DFT results

lutetium cobalt germanide LuCo2Ge2 (space group Fmmm) by PBEsol+DMFT → highest long-lived on-site d-electron moment in the paramagnetic (PM) phase 0.168 μ_B, largest unscreened (instantaneous) d-shell local moment 1.401 μ_B, quasiparticle mass enhancement factor m*/m_b 1.315